Computed values

## hexagonal YZnSn (P6_3/mmc, No. 194)
r²SCAN+SOC results
remark: The undoped crystal's own electrons and holes change the coefficient by 10 μV/K or more up to 10²¹ per cm³ at 300 K, up to 10²¹ at 600 K and up to 10²¹ at 900 K, and the second set's often at heavier doping and lower temperature too. Those values, of which some even have their sign reversed, hang on the overlap, and on giving electrons and holes the same relaxation time. r2SCAN can close a real gap. HSE06 gives these bands no gap
undoped Seebeck coefficient (a, 300 K): -9 μV/K

## orthorhombic K2PtTe2 (Immm, No. 71)
HSE06+SOC results
undoped Seebeck coefficient (600 K): -312 μV/K
undoped Seebeck coefficient (900 K): -279 μV/K

## In2Sn3S7 (P21/m)
r²SCAN+SOC results
remark: The undoped crystal's own electrons and holes change the coefficient by 10 μV/K or more up to 10¹⁸ per cm³ at 600 K and up to 10¹⁹ at 900 K, and the second set's often at heavier doping and lower temperature too. Those values hang on the gap, and on giving electrons and holes the same relaxation time. r2SCAN usually makes a gap too narrow. HSE06 gives these bands a gap of 1.02 eV
undoped Seebeck coefficient (third, 300 K): -358 μV/K

## BiScTe3 (R3m)
HSE06+SOC results
undoped Seebeck coefficient (300 K): -5 μV/K
undoped Seebeck coefficient (600 K): 4 μV/K